Simulation summary

crystal; space group; case; functional; remark; result
51R-SiC; R3m; -0.75% uniaxial strain along [0001]; r2SCAN; -; average transverse strain 0.062 %
GaY3N4; P-43m; -; PET-OMAD-S (machine-learned potential); -; enthalpy of formation -1.21 eV per atom
Li3TiAl2O6; C2/m; -; PBEsol; -; highest spin moment of any atom 0.841 Bohr magnetons
Ga4As3Sb; Cm; +1% biaxial strain in the (001) plane; PBEsol; -; "longest As bond length in the first coordination shell 2.498 Å; lattice strain perpendicular to the (001) planes -0.773 %"
CdMnTe2; C2/m; -; LDA; -; "density of states within about 0.4 eV of the Fermi energy 0.357 states/eV per atom; highest spin moment of any atom 4.478 Bohr magnetons"
HfSiC2; R3m; -; r2SCAN; doubtful: the cell is unstable against strain in DFT; "modulus of rigidity (Hill average) 37.86 GPa; Young's modulus (Voigt–Reuss–Hill average) 105.8 GPa; C11 302.1 GPa; C12 91.72 GPa; C13 97.30 GPa; C33 384.9 GPa"
Mg2YPO2; I4/mmm; -; SevenNet-l3i5 (machine-learned potential); without LO-TO splitting; highest-frequency Γ mode without LO–TO splitting 421 cm^-1
Ge3Si; P3m1; -; B3LYP; -; calculated E_gap 1.25 eV